| Formula | Case | Method | Remark | Result |
|---|---|---|---|---|
| Si(001) surface with a 2×1 surface unit cell and F termination | reaction H2(g) + F* → H* + HF(g) (exchange with a surface group; the two bonds swap partners) at a surface Si atom, A = 2.36 nm² per surface cell | transition-state theory on ωB97M-V//r2SCAN+rVV10 | not checked against measurements | common logarithm of the barrier-crossing frequency per free site, in s⁻¹, from the gas at 1 Torr and 400 °C -11.8; common logarithm of the barrier-crossing frequency per free site, in s⁻¹, from the gas at 1 Torr and 600 °C -8.1; common logarithm of the barrier-crossing frequency per free site, in s⁻¹, from the gas at 1 Torr and 800 °C -5.8; common logarithm of the barrier-crossing frequency per free site, in s⁻¹, from the gas at 1 Torr and 1000 °C -4.2 |
| hydroxylated α-cristobalite SiO$_{2}$(101) with 4.9 single silanols per nm² | reaction O-AlMe(OiPr)* + H → O-Al(OiPr)(CH2)* + H2 (hydrogen abstraction by a radical; following O-H* + AlMe2(OiPr) → O-AlMe(OiPr)* + CH4; the grafted Al is bonded to one O and one OH of the surface), A = 1.63 nm² per surface cell | transition-state theory on HSE06-D3(BJ)//r2SCAN+rVV10 | not checked against measurements | common logarithm of the barrier-crossing frequency per free site, in s⁻¹, from the gas at 1 Torr and 100 °C 2.2; common logarithm of the barrier-crossing frequency per free site, in s⁻¹, from the gas at 1 Torr and 200 °C 2.7; common logarithm of the barrier-crossing frequency per free site, in s⁻¹, from the gas at 1 Torr and 300 °C 3.0; common logarithm of the barrier-crossing frequency per free site, in s⁻¹, from the gas at 1 Torr and 400 °C 3.3 |